Computed values

Formula	System	Theory	Remark	Result
amorphous HfO2 with 6.7 OH per nm²	reaction O-H* + Hf(NMe2)4 → O-Hf(NMe2)3* + HNMe2 (Hf(NMe2)4 = tetrakis(dimethylamido)hafnium) at a full inhibitor layer of 1,2-ethanedithiol (bound by ethanedithiol + OH* → C2H5S2* + H2O; 3.3 per nm²), less one molecule per cell,, 1.19 nm² cell	optB88-vdW//r2SCAN+rVV10	not checked against measurements; from a constrained structure, not a true saddle; one patch of a glass that a learned potential made	E_TS relative to the separated reactants -1.77 eV; ΔE_TS = E_TS(with inhibitor) − E_TS(without inhibitor), best site on each surface 0.25 eV
a-SiO₂ (4.1 OH/nm²)	reaction O-H* + MoO2Cl2 → O-MoO2Cl* + HCl at a full inhibitor layer of phenylphosphonic acid (bound by PhPO3H2 + OH* → PC6H6O3* + H2O; 3.4 per nm²), A = 1.45 nm² per cell	optB88-vdW//r2SCAN+rVV10	not checked against measurements; a higher saddle may lie on the way; a surface atom is drawn up, over an unknown barrier; an unconfirmed saddle; one patch of a glass that a learned potential made; the slab has a lower form	E_TS relative to the separated reactants 1.21 eV; barrier height measured from the adsorbed state 2.37 eV
Cu (111), bare	reaction Ru(EtCp)2 → C14H17Ru* + H* (by C-H scission; Ru(EtCp)2 = bis(ethylcyclopentadienyl)ruthenium) at a full inhibitor layer of octylphosphonic acid (bound by OctPO3H2 → PC8H18O3* + ½ H2; 5.4 per nm²), less one molecule per cell,, A = 1.48 nm² per cell	rev-vdW-DF2//r2SCAN+rVV10	not checked against measurements; from a constrained structure, not a true saddle; the inhibitors move aside, over an unknown barrier; the reference layer relaxed to a lower form	E_TS relative to the separated reactants 3.49 eV; barrier height measured from the adsorbed state 3.92 eV; ΔE_TS = E_TS(with inhibitor) − E_TS(without inhibitor), best site on each surface 3.15 eV
clean TiN(100)	reaction [C4H9S]* + NiCp2 → C5H5* + [C4H9S]Ni(C5H5) (NiCp2 = bis(cyclopentadienyl)nickel) at a full inhibitor layer of butanethiol (bound by BuSH → C4H9S* + ½ H2; 5.6 per nm²), less one molecule per cell,, A = 1.78 nm² per cell	rev-vdW-DF2//r2SCAN+rVV10	not checked against measurements; from a constrained structure, not a true saddle; the reference layer relaxed to a lower form	E_TS relative to the separated reactants 3.90 eV; barrier height measured from the adsorbed state 4.32 eV